Calculated properties

MS-B86bl predicts that LaBaGe2 (space group Cmcm) (remark: doubtful: it includes the strain energy of another functional's geometry) has an enthalpy of formation of -0.75 eV per atom.

DFT (PBEsol) gives the (11-20) facet of WTaN (space group P3m1) (6.1 Å film) an electron work function of 3.79 eV.